r²SCAN predicts that the 24 Zn atoms in a-InGaZnO₄ model prepared by cooling at 270 K/ps (undefected host, quenched structure no. 1) (remark: not checked against measurements; a learned potential made the glass) has a mean initial-state Zn 1s binding-energy shift (of the 21 bonded to 4 O, relative to the mean of all) of -0.05 eV.